Calculated properties

When an O atom (bonded to 3 Ga; 3.35 Å from the defect) at an O vacancy (charge 0; the missing O was bonded to 3 Ga; nearest metals Ga at 1.5 Å, Ga at 1.7 Å, Ga at 2.4 Å, Ga at 3.1 Å and Ga at 3.4 Å) in a-GaZnO (Ga:Zn = 5:1) is calculated with r2SCAN (remark: not checked against measurements; a learned potential made the glass; with the core hole its sign may differ), the initial-state O 1s binding energy relative to the average for oxygen in the defect-free film is 0.49 eV and the initial-state O 1s core-level binding energy shift relative to the same atom in the defect-free structure is -0.28 eV.

When an O atom (bonded to 1 In, 1 Ga and 1 Zn; 2.02 Å from the defect) at interstitial H (charge +1; as a hydroxyl; nearest metals Ga at 2.4 Å, Zn at 2.5 Å, In at 2.6 Å, In at 3.1 Å and Zn at 3.1 Å) in melt-quenched amorphous InGaZnO<sub>4</sub> (quench rate 3 K/ps) is calculated with r2SCAN (remark: not checked against measurements; a learned potential made the glass; without the cell's charged background, about 0.2 eV higher per unit of positive charge; with the core hole its sign may differ), the initial-state O 1s binding energy relative to the average for oxygen in the defect-free film is 0.30 eV and the initial-state O 1s core-level binding energy shift relative to the same atom in the defect-free structure is 0.39 eV.

We ran r2SCAN on an O atom (bonded to 1 In, 1 Ga and 2 Zn; 2.85 Å from the defect) at an O vacancy holding two H (charge +2; as one H on metal and a hydroxyl; the missing O was bonded to 1 Ga and 3 Zn; nearest metals Zn at 1.8 Å, Zn at 1.9 Å, Ga at 2.2 Å, Zn at 2.9 Å and Ga at 3.3 Å) in amorphous 1:3:2 indium-gallium-zinc oxide (remark: not checked against measurements; a learned potential made the glass; without the cell's charged background, about 0.2 eV higher per unit of positive charge; with the core hole its sign may differ) and found that its initial-state O 1s binding energy relative to the average for oxygen in the defect-free film is -0.12 eV and its initial-state O 1s core-level binding energy shift relative to the same atom in the defect-free structure is -0.07 eV.

We ran r2SCAN on an O atom (bonded to 2 Ga and 1 Zn; 2.85 Å from the defect) at interstitial H (charge -1; as H on metal; nearest metals Zn at 1.7 Å, Ga at 1.8 Å, Ga at 2.7 Å, Zn at 2.8 Å and Zn at 3.0 Å) in amorphous Ga-Zn oxide (Ga:Zn = 1:2) (remark: not checked against measurements; a learned potential made the glass; usually not the lowest form at this charge; includes a lasting rearrangement of the glass; without the cell's charged background, about 0.2 eV higher per unit of positive charge; with the core hole its sign may differ) and found that its initial-state O 1s binding energy relative to the average for oxygen in the defect-free film is -0.09 eV and its initial-state O 1s core-level binding energy shift relative to the same atom in the defect-free structure is -0.10 eV.

We ran r2SCAN on an O atom (bonded to 2 In and 2 Zn; 3.67 Å from the defect) at interstitial H (charge +1; as a hydroxyl; nearest metals Zn at 2.4 Å, Zn at 2.4 Å, Zn at 2.5 Å, In at 2.7 Å and Zn at 2.8 Å) in amorphous 1:1:2 indium-gallium-zinc oxide (remark: not checked against measurements; a learned potential made the glass; includes a lasting rearrangement of the glass; without the cell's charged background, about 0.2 eV higher per unit of positive charge; with the core hole its sign may differ) and found that its initial-state O 1s binding energy relative to the average for oxygen in the defect-free film is -0.22 eV and its initial-state O 1s core-level binding energy shift relative to the same atom in the defect-free structure is -0.11 eV.

When an O atom (bonded to 3 Ga; 3.69 Å from the defect) at interstitial H (charge -1; as a hydroxyl; nearest metals Ga at 2.5 Å, Ga at 2.5 Å, Ga at 2.7 Å, Ga at 2.9 Å and Ga at 3.1 Å) in Ga<sub>2</sub>O<sub>3</sub> in the amorphous phase is calculated with r2SCAN (remark: not checked against measurements; a learned potential made the glass; metals trap two of the electrons; without the cell's charged background, about 0.2 eV higher per unit of positive charge; with the core hole its sign may differ), the initial-state O 1s binding energy relative to the average for oxygen in the defect-free film is 0.46 eV and the initial-state O 1s core-level binding energy shift relative to the same atom in the defect-free structure is 0.17 eV.

When an O atom (bonded to 3 In; 3.13 Å from the defect) at an O vacancy with one H 3.3 Å away (charge -1; as H on metal; the missing O was bonded to 2 Ga and 1 Zn; the metals nearest to the vacant site are Ga at 1.6 Å, In at 2.0 Å, Ga at 2.2 Å, Zn at 3.3 Å and In at 3.7 Å) in amorphous 10:1:1 indium-gallium-zinc oxide is calculated with r2SCAN (remark: not checked against measurements; a learned potential made the glass; it may ionize in a larger cell; metals trap two of the electrons, and in HSE06 such forms are almost never as stable as charge +1; includes a lasting rearrangement of the glass; without the cell's charged background, about 0.2 eV higher per unit of positive charge; with the core hole its sign may differ), the initial-state O 1s binding energy relative to the average for oxygen in the defect-free film is -0.24 eV and the initial-state O 1s core-level binding energy shift relative to the same atom in the defect-free structure is -0.02 eV.

We ran r2SCAN on an O atom (bonded to 3 In and 1 Zn; 3.82 Å from the defect) at interstitial H (charge +1; as a hydroxyl; nearest metals Zn at 2.4 Å, Zn at 2.4 Å, In at 2.5 Å, In at 2.6 Å and Ga at 2.7 Å) in amorphous 2:1:2 indium-gallium-zinc oxide (remark: not checked against measurements; a learned potential made the glass; without the cell's charged background, about 0.2 eV higher per unit of positive charge; with the core hole its sign may differ) and found that its initial-state O 1s binding energy relative to the average for oxygen in the defect-free film is 0.31 eV and its initial-state O 1s core-level binding energy shift relative to the same atom in the defect-free structure is 0.15 eV.

When an O atom (neighbours Ga at 1.82 Å (which has 4 O), Ga at 1.83 Å (4 O), Zn at 1.96 Å (4 O)) in a-GaZnO (Ga:Zn = 1:1) (defect-free, melt-quenched sample 3) is calculated with r2SCAN (remark: not checked against measurements; a learned potential made the glass), the initial-state O 1s binding energy relative to the average for oxygen in the defect-free film is -0.04 eV.

When an O atom (bonded to 1 In, 1 Ga and 2 Zn; 2.63 Å from the defect) at interstitial H (charge +1; as a hydroxyl; nearest metals Zn at 2.3 Å, Zn at 2.4 Å, Zn at 2.5 Å, Ga at 2.8 Å and Zn at 2.8 Å) in amorphous 1:3:6 indium-gallium-zinc oxide is calculated with r2SCAN (remark: not checked against measurements; a learned potential made the glass; without the cell's charged background, about 0.2 eV higher per unit of positive charge; with the core hole its sign may differ), the initial-state O 1s binding energy relative to the average for oxygen in the defect-free film is 0.27 eV and the initial-state O 1s core-level binding energy shift relative to the same atom in the defect-free structure is 0.12 eV.

We ran r2SCAN on an O atom (bonded to 4 In; 3.78 Å from the defect) at an O vacancy (charge 0; the missing O was bonded to 4 In; nearest metals In at 1.9 Å, In at 2.1 Å, In at 2.3 Å, In at 2.8 Å and In at 3.9 Å) in amorphous In2O3 (remark: not checked against measurements; a learned potential made the glass; the structure isn't a minimum in HSE06; it may ionize in a larger cell; with the core hole its sign may differ) and found that its initial-state O 1s binding energy relative to the average for oxygen in the defect-free film is 0.27 eV and its initial-state O 1s core-level binding energy shift relative to the same atom in the defect-free structure is -0.22 eV.

We ran r2SCAN on an O atom (bonded to 3 Ga; 2.64 Å from the defect) (the higher in shift of 2 such) at an O vacancy holding one H (charge +1; as H on metal; the missing O was bonded to 2 Ga and 1 Zn; nearest metals Zn at 1.7 Å, Ga at 1.8 Å, Ga at 3.1 Å, Ga at 3.3 Å and Ga at 3.3 Å) in a-GaZnO (Ga:Zn = 2:1) (remark: not checked against measurements; a learned potential made the glass; without the cell's charged background, about 0.2 eV higher per unit of positive charge; with the core hole its sign may differ) and found that its initial-state O 1s binding energy relative to the average for oxygen in the defect-free film is 0.39 eV and its initial-state O 1s core-level binding energy shift relative to the same atom in the defect-free structure is 0.04 eV.

When an O atom (bonded to 1 In and 3 Zn; 3.24 Å from the defect) at an O vacancy holding one H (charge +1; as H on metal; the missing O was bonded to 1 In and 3 Zn; nearest metals In at 2.0 Å, Zn at 2.1 Å, Zn at 2.3 Å, Zn at 3.1 Å and Zn at 3.2 Å) in amorphous In-Zn oxide (In:Zn = 1:5) is calculated with r2SCAN (remark: not checked against measurements; a learned potential made the glass; without the cell's charged background, about 0.2 eV higher per unit of positive charge; with the core hole its sign may differ), the initial-state O 1s binding energy relative to the average for oxygen in the defect-free film is 0.20 eV and the initial-state O 1s core-level binding energy shift relative to the same atom in the defect-free structure is -0.06 eV.

When an O atom (bonded to 4 Zn; 3.17 Å from the defect) at interstitial H (charge -1; as H on metal; nearest metals Zn at 1.7 Å, Zn at 1.8 Å, Zn at 2.4 Å, Zn at 3.0 Å and Zn at 3.3 Å) in a-InZnO (In:Zn = 1:3) is calculated with r2SCAN (remark: not checked against measurements; a learned potential made the glass; it may ionize in a larger cell; usually not the lowest form at this charge; without the cell's charged background, about 0.2 eV higher per unit of positive charge; with the core hole its sign may differ), the initial-state O 1s binding energy relative to the average for oxygen in the defect-free film is -0.15 eV and the initial-state O 1s core-level binding energy shift relative to the same atom in the defect-free structure is 0.10 eV.

When an O atom (bonded to 2 In and 2 Zn; to 2 In and 1 Zn without the defect; 2.61 Å from the defect) at interstitial H (charge -1; as H on metal; nearest metals Zn at 1.7 Å, Zn at 1.9 Å, In at 2.3 Å, Ga at 2.4 Å and Zn at 3.1 Å) in amorphous 5:1:3 indium-gallium-zinc oxide is calculated with r2SCAN (remark: not checked against measurements; a learned potential made the glass; usually not the lowest form at this charge; without the cell's charged background, about 0.2 eV higher per unit of positive charge; with the core hole its sign may differ), the initial-state O 1s binding energy relative to the average for oxygen in the defect-free film is -0.23 eV and the initial-state O 1s core-level binding energy shift relative to the same atom in the defect-free structure is 0.06 eV.

When an O atom (bonded to 2 In and 2 Ga; 3.28 Å from the defect) at interstitial H (charge -1; as a hydroxyl; nearest metals Ga at 2.3 Å, Ga at 2.6 Å, In at 2.6 Å, In at 2.9 Å and Ga at 3.1 Å) in a-InGaO (In:Ga = 1:1) is calculated with r2SCAN (remark: not checked against measurements; a learned potential made the glass; metals trap two of the electrons, and in HSE06 such forms are almost never as stable as charge +1; includes a lasting rearrangement of the glass; without the cell's charged background, about 0.2 eV higher per unit of positive charge; with the core hole its sign may differ), the initial-state O 1s binding energy relative to the average for oxygen in the defect-free film is -0.28 eV and the initial-state O 1s core-level binding energy shift relative to the same atom in the defect-free structure is 0.17 eV.

When an O atom (bonded to 4 In; 2.53 Å from the defect) at an O vacancy with one H 3.9 Å away (charge -1; as H on metal; the missing O was bonded to 2 In and 1 Zn; the metals nearest to the vacant site are Ga at 1.1 Å, Zn at 1.8 Å, Zn at 2.0 Å, In at 3.3 Å and Zn at 3.4 Å) in amorphous 3:1:1 indium-gallium-zinc oxide is calculated with r2SCAN (remark: not checked against measurements; a learned potential made the glass; it may ionize in a larger cell; metals trap two of the electrons, and in HSE06 such forms are almost never as stable as charge +1; without the cell's charged background, about 0.2 eV higher per unit of positive charge; with the core hole its sign may differ), the initial-state O 1s binding energy relative to the average for oxygen in the defect-free film is -0.02 eV and the initial-state O 1s core-level binding energy shift relative to the same atom in the defect-free structure is -0.17 eV.

We ran r2SCAN on an O atom (bonded to 2 In and 1 Ga; 2.90 Å from the defect) at interstitial H (charge -1; as a hydroxyl; nearest metals In at 2.1 Å, In at 2.4 Å, In at 2.4 Å, In at 2.7 Å and In at 2.8 Å) in a-InGaO (In:Ga = 2:1) (remark: not checked against measurements; a learned potential made the glass; the structure isn't a minimum in HSE06; it may ionize in a larger cell; metals trap two of the electrons, and in HSE06 such forms are almost never as stable as charge +1; without the cell's charged background, about 0.2 eV higher per unit of positive charge; with the core hole its sign may differ) and found that its initial-state O 1s binding energy relative to the average for oxygen in the defect-free film is -0.24 eV and its initial-state O 1s core-level binding energy shift relative to the same atom in the defect-free structure is 0.15 eV.

When an O atom (of a hydroxyl; neighbours Zn at 2.07 Å (which has 4 O), In at 2.22 Å (6 O), In at 2.35 Å (6 O); H at 1.016 Å; 1.02 Å from the defect) at interstitial H (charge -1; as a hydroxyl; nearest metals Zn at 2.2 Å, Zn at 2.4 Å, In at 2.5 Å, Zn at 2.7 Å and In at 2.7 Å) in amorphous In-Ga-Zn oxide (In:Ga:Zn = 5:1:6) is calculated with r2SCAN (remark: not checked against measurements; a learned potential made the glass; it may ionize in a larger cell; metals trap two of the electrons, and in HSE06 such forms are almost never as stable as charge +1; without the cell's charged background, about 0.2 eV higher per unit of positive charge; with the core hole its sign may differ), the initial-state O 1s binding energy relative to the average for oxygen in the defect-free film is 0.69 eV and the initial-state O 1s core-level binding energy shift relative to the same atom in the defect-free structure is 1.07 eV.

When an O atom (bonded to 1 In and 2 Zn; to 2 In and 2 Zn without the defect; 3.22 Å from the defect) at interstitial H (charge -1; as a hydroxyl; nearest metals Zn at 2.4 Å, Zn at 2.5 Å, In at 2.7 Å, In at 2.8 Å and In at 3.0 Å) in a-InZnO (In:Zn = 2:1) is calculated with r2SCAN (remark: not checked against measurements; a learned potential made the glass; metals trap two of the electrons, and in HSE06 such forms are almost never as stable as charge +1; includes a lasting rearrangement of the glass; without the cell's charged background, about 0.2 eV higher per unit of positive charge; with the core hole its sign may differ), the initial-state O 1s binding energy relative to the average for oxygen in the defect-free film is -0.31 eV and the initial-state O 1s core-level binding energy shift relative to the same atom in the defect-free structure is -0.07 eV.

When an O atom (neighbours Ga at 1.94 Å (which has 5 O), In at 2.13 Å (5 O), Ga at 2.15 Å (5 O), In at 2.18 Å (6 O); 2.41 Å from the defect) at an O vacancy holding one H (charge +1; as H on metal; the missing O was bonded to 1 In, 2 Ga and 1 Zn; nearest metals Ga at 1.8 Å, Zn at 2.1 Å, Ga at 2.3 Å, In at 2.4 Å and Ga at 3.5 Å) in amorphous 1:4:1 indium-gallium-zinc oxide is calculated with r2SCAN (remark: not checked against measurements; a learned potential made the glass; without the cell's charged background, about 0.2 eV higher per unit of positive charge; with the core hole its sign may differ), the initial-state O 1s binding energy relative to the average for oxygen in the defect-free film is 0.54 eV and the initial-state O 1s core-level binding energy shift relative to the same atom in the defect-free structure is 0.39 eV.

We ran r2SCAN on an O atom (neighbours Ga at 1.86 Å (which has 5 O), In at 2.15 Å (6 O), In at 2.15 Å (6 O), In at 2.27 Å (6 O)) in a-InGaO (In:Ga = 3:1) (defect-free, melt-quenched sample 6) (remark: not checked against measurements; a learned potential made the glass) and found that its initial-state O 1s binding energy relative to the average for oxygen in the defect-free film is 0.02 eV.

We ran r2SCAN on an O atom (neighbours Zn at 1.98 Å (which has 5 O), In at 2.14 Å (6 O), In at 2.22 Å (4 O), In at 2.35 Å (6 O); 3.53 Å from the defect) at an O vacancy (charge 0; the missing O was bonded to 1 In, 1 Ga and 1 Zn; nearest metals In at 1.8 Å, Ga at 2.0 Å, Zn at 2.2 Å, In at 3.3 Å and In at 3.5 Å) in amorphous 2:3:1 indium-gallium-zinc oxide (remark: not checked against measurements; a learned potential made the glass; includes a lasting rearrangement of the glass; with the core hole its sign may differ) and found that its initial-state O 1s binding energy relative to the average for oxygen in the defect-free film is -0.01 eV and its initial-state O 1s core-level binding energy shift relative to the same atom in the defect-free structure is -0.50 eV.

When an O atom (bonded to 3 In and 1 Ga; 2.42 Å from the defect) at an O vacancy holding two H (charge 0; as two H on metals; the missing O was bonded to 1 In and 2 Zn; nearest metals Zn at 2.0 Å, In at 2.0 Å, Zn at 2.3 Å, In at 3.2 Å and Ga at 3.5 Å) in amorphous 3:1:2 indium-gallium-zinc oxide is calculated with r2SCAN (remark: not checked against measurements; a learned potential made the glass; with the core hole its sign may differ), the initial-state O 1s binding energy relative to the average for oxygen in the defect-free film is 0.69 eV and the initial-state O 1s core-level binding energy shift relative to the same atom in the defect-free structure is -0.11 eV.

We ran r2SCAN on an O atom (bonded to 2 In and 2 Ga; 3.08 Å from the defect) at an O vacancy (charge 0; the missing O was bonded to 1 In, 2 Ga and 1 Zn; nearest metals Ga at 1.6 Å, Ga at 1.6 Å, In at 2.2 Å, Zn at 2.4 Å and In at 3.7 Å) in amorphous 2:1:1 indium-gallium-zinc oxide (remark: not checked against measurements; a learned potential made the glass; with the core hole its sign may differ) and found that its initial-state O 1s binding energy relative to the average for oxygen in the defect-free film is 0.38 eV and its initial-state O 1s core-level binding energy shift relative to the same atom in the defect-free structure is -0.04 eV.

We ran r2SCAN on an O atom (bonded to 3 In and 1 Zn; to 2 In and 2 Zn without the defect; 3.67 Å from the defect) at interstitial H (charge -1; as a hydroxyl; nearest metals Zn at 2.4 Å, Zn at 2.5 Å, Zn at 2.5 Å, Zn at 2.5 Å and In at 3.1 Å) in a-InZnO (In:Zn = 1:2) (remark: not checked against measurements; a learned potential made the glass; it may ionize in a larger cell; metals trap two of the electrons, and in HSE06 such forms are almost never as stable as charge +1; includes a lasting rearrangement of the glass; without the cell's charged background, about 0.2 eV higher per unit of positive charge; with the core hole its sign may differ) and found that its initial-state O 1s binding energy relative to the average for oxygen in the defect-free film is -0.19 eV and its initial-state O 1s core-level binding energy shift relative to the same atom in the defect-free structure is -0.23 eV.

When an O atom (bonded to 1 In, 1 Ga and 1 Zn; 3.52 Å from the defect) at an O vacancy (charge +2; the missing O was bonded to 1 In, 2 Ga and 1 Zn; nearest metals In at 2.3 Å, Zn at 2.4 Å, Ga at 2.6 Å, Ga at 2.7 Å and Ga at 3.1 Å) in amorphous 3:2:1 indium-gallium-zinc oxide is calculated with r2SCAN (remark: not checked against measurements; a learned potential made the glass; without the cell's charged background, about 0.2 eV higher per unit of positive charge; with the core hole its sign may differ), the initial-state O 1s binding energy relative to the average for oxygen in the defect-free film is -0.30 eV and the initial-state O 1s core-level binding energy shift relative to the same atom in the defect-free structure is -0.13 eV.

We ran r2SCAN on an O atom (bonded to 2 Ga and 2 Zn; 2.49 Å from the defect) at an O vacancy holding one H (charge +1; as H on metal; the missing O was bonded to 1 In, 1 Ga and 2 Zn; nearest metals Zn at 1.8 Å, Zn at 1.9 Å, In at 2.2 Å, Ga at 2.3 Å and Zn at 3.4 Å) in amorphous 2:1:3 indium-gallium-zinc oxide (remark: not checked against measurements; a learned potential made the glass; without the cell's charged background, about 0.2 eV higher per unit of positive charge; with the core hole its sign may differ) and found that its initial-state O 1s binding energy relative to the average for oxygen in the defect-free film is 0.92 eV and its initial-state O 1s core-level binding energy shift relative to the same atom in the defect-free structure is 0.67 eV.

We ran r2SCAN on an O atom (bonded to 3 In and 1 Zn; 3.34 Å from the defect) at interstitial H (charge -1; as a hydroxyl; nearest metals Zn at 2.5 Å, Zn at 2.7 Å, In at 2.8 Å, In at 2.8 Å and In at 2.9 Å) in amorphous In-Zn oxide (In:Zn = 5:1) (remark: not checked against measurements; a learned potential made the glass; it may ionize in a larger cell; metals trap two of the electrons, and in HSE06 such forms are almost never as stable as charge +1; without the cell's charged background, about 0.2 eV higher per unit of positive charge; with the core hole its sign may differ) and found that its initial-state O 1s binding energy relative to the average for oxygen in the defect-free film is 0.27 eV and its initial-state O 1s core-level binding energy shift relative to the same atom in the defect-free structure is 0.01 eV.

We ran r2SCAN on an O atom (bonded to 1 In and 3 Ga; 3.21 Å from the defect) at interstitial H (charge -1; as a hydroxyl; nearest metals Ga at 2.5 Å, Ga at 2.5 Å, Ga at 2.8 Å, In at 2.8 Å and In at 3.0 Å) in amorphous 1:2:1 indium-gallium-zinc oxide (remark: not checked against measurements; a learned potential made the glass; it may ionize in a larger cell; metals trap two of the electrons, and in HSE06 such forms are almost never as stable as charge +1; includes a lasting rearrangement of the glass; without the cell's charged background, about 0.2 eV higher per unit of positive charge; with the core hole its sign may differ) and found that its initial-state O 1s binding energy relative to the average for oxygen in the defect-free film is -0.10 eV and its initial-state O 1s core-level binding energy shift relative to the same atom in the defect-free structure is -0.25 eV.

We ran r2SCAN on an O atom (bonded to 1 Ga and 3 Zn; to 1 Ga and 2 Zn without the defect; 3.26 Å from the defect) at an O vacancy holding one H (charge -1; as H on metal; the missing O was bonded to 4 Zn; nearest metals Zn at 1.6 Å, Zn at 1.8 Å, Zn at 2.1 Å, Zn at 2.3 Å and Zn at 3.1 Å) in a-GaZnO (Ga:Zn = 1:5) (remark: not checked against measurements; a learned potential made the glass; it may ionize in a larger cell; metals trap two of the electrons, and in HSE06 such forms are almost never as stable as charge +1; without the cell's charged background, about 0.2 eV higher per unit of positive charge; with the core hole its sign may differ) and found that its initial-state O 1s binding energy relative to the average for oxygen in the defect-free film is -0.01 eV and its initial-state O 1s core-level binding energy shift relative to the same atom in the defect-free structure is 0.55 eV.

When an O atom (bonded to 1 In and 2 Ga; to 2 In and 2 Ga without the defect; 3.15 Å from the defect) at interstitial H (charge +1; as a hydroxyl; nearest metals Ga at 2.4 Å, Ga at 2.5 Å, In at 3.0 Å, Ga at 3.2 Å and Ga at 3.3 Å) in a-InGaO (In:Ga = 1:2) is calculated with r2SCAN (remark: not checked against measurements; a learned potential made the glass; includes a lasting rearrangement of the glass; without the cell's charged background, about 0.2 eV higher per unit of positive charge; with the core hole its sign may differ), the initial-state O 1s binding energy relative to the average for oxygen in the defect-free film is -0.58 eV and the initial-state O 1s core-level binding energy shift relative to the same atom in the defect-free structure is -0.61 eV.